Task: estimate the LDA result for ordered Sn0.5Ge0.5 in Imm2 (remark: doubtful: it includes the strain energy of another functional's geometry).
Answer: ΔE_f 0.07 eV atom⁻¹